Calculated properties

Q: What does r²SCAN give for FeNi3Al4 (Im-3m)?
A: The G is 96 GPa and the modulus of elasticity is 241 GPa.

Q: What does r²SCAN give for Mg3PtO5 (P-1) (NSP calculation)?
A: The crystal density is 6.02 g/cm3 and the cohesive energy (E_coh) is 4.98 eV/atom.

Task: estimate the r2SCAN+U+rVV10 result for ThCl4 (P21/c) (no spin).
Answer: calculated band gap 3.85 eV

Q: What does r2SCAN+rVV10 give for a (110) slab of AlO(NO3) (I-4)?
A: The E_surf is 0.13 J m-2.

Q: What does r²SCAN give for CoPd17Si9 (Amm2) (remark: the magnetic order is undecided)?
A: The magnetization M is 0.07 μB per atom.

Task: estimate the HSE06 fit to orders, Monte Carlo result for La2CuTiO6 (C2/c) (transition: Néel).
Answer: Néel temperature from HSE06 energy mapping 185 K

Task: estimate the spin-polarised G0W0 from r2SCAN (with PBEsol+U's spin-orbit coupling added) result for VAs2O6 (P-31m) (start: r²SCAN).
Answer: E_g (r²SCAN+G₀W₀+SOC) 1.96 eV, splitting between majority- and minority-spin CBMs in r²SCAN-based G0W0 with spin-orbit interaction 0.00 eV and energy of the lowest unoccupied d level above the conduction band minimum (G0W0 on r2SCAN, with SOC) 2.56 eV

Task: estimate the r2SCAN+rVV10 result for Ru3AlSb4 (P2/m) (no spin).
Answer: crystal density 8.79 g/cm3, cohesive energy (E_coh) 4.72 eV/atom and density of states at the Fermi level 0.186 per eV per atom

Task: estimate the PBEsol result for B2 NiAl.
Answer: crystal density 6.07 g/cm3 and density of states at the Fermi level 0.40 per eV per atom
As measured, it has a density of 5.86 g/cm³.

Task: estimate the r²SCAN result for Ga5Ge2 (C2/m).
Answer: crystal density 5.10 g/cm3, decomposition energy ΔE_d (compound minus competing phases) 29 meV per atom and cohesive energy (E_coh) 3.11 eV/atom

Task: estimate the r²SCAN result for ScZn2Ga (Cm).
Answer: heat of formation -0.42 eV/atom

Task: estimate the r2SCAN+rVV10 result for Sb2Si3S6 (P-1).
Answer: average volume per atom 27.2 Å³/atom

Q: What does r2SCAN+rVV10 give for NbFeNiAs (R3m)?
A: The crystal density is 8.83 g/cm3, the decomposition energy ΔE_d (compound minus competing phases) is 495 meV per atom, the cohesive energy (E_coh) is 4.89 eV/atom and the density of states at the Fermi level is 0.52 per eV per atom.

Task: estimate the r2SCAN+U result for a (10-1) slab of Cu2NiCl6 (C2/m).
Answer: E_surf 0.11 J m-2

Q: What does r2SCAN+rVV10 give for Ni2HfZrS6 (P3m1)?
A: The crystal density is 5.03 g/cm3, the cohesive energy (E_coh) is 5.32 eV/atom and the density of states at the Fermi level is 0.256 per eV per atom.

Q: What does r²SCAN give for ZrTi2Ni3As (Pmm2)?
A: The crystal density is 7.35 g/cm3, the decomposition energy ΔE_d (compound minus competing phases) is 86 meV per atom, the cohesive energy (E_coh) is 5.21 eV/atom and the density of states at the Fermi level is 0.54 per eV per atom.

Task: estimate the r2SCAN+rVV10 result for a (102) slab of CdIn2SnBi4 (I-42m).
Answer: E_surf 0.45 J m-2

Q: What does r2SCAN+rVV10 give for La2Sn2O5 (R-3m)?
A: The crystal density is 5.97 g/cm3, the decomposition energy ΔE_d (compound minus competing phases) is 353 meV per atom and the cohesive energy (E_coh) is 5.74 eV/atom.

Task: estimate the AMSET (on r2SCAN's bands) result for Ga7Al4As11 (P3m1).
Answer: electron drift mobility in the PV cell 3192.8 cm² V⁻¹ s⁻¹ and hole drift mobility in the PV cell 225.1 cm² V⁻¹ s⁻¹

Task: estimate the AFQMC on cohesion (against r2SCAN) result for SeBr2 (P42/mnm).
Answer: cohesive energy correction ΔE_coh from AFQMC 0.01 eV/atom

Task: estimate the HSE06 result for Na5ScHf2S8 (C2/m).
Answer: calculated band gap 2.09 eV

Task: estimate the r²SCAN result for ScCo4Al8 (I4/mmm).
Answer: average volume per atom 13.7 Å³/atom

Q: What does HSE06 give for Hf4Zr3GeO16 (P-4m2)?
A: The average volume per atom is 10.9 Å³/atom.

Task: estimate the HSE06 result for K4Al3Si3O12 (P-43n).
Answer: calculated band gap 0.00 eV